Computed values

amorphous SiO<sub>2</sub> with an amorphous HfO<sub>2</sub> overlayer, Hf atom (bonded to 5 O at 1.96 to 2.28 Å and 2 H at 2.00 to 2.33 Å; bonded to the added H; 1.5 Å into the amorphous HfO2 from the interface) at an O vacancy with added 2 H (charge 0; 0.6 Å into the amorphous HfO2 from the interface) in a stack by HSE06 (remark: one small model of the interface; includes a wider rearrangement of the stack) → net charge on Hf from ground-state IAO population analysis 1.44 e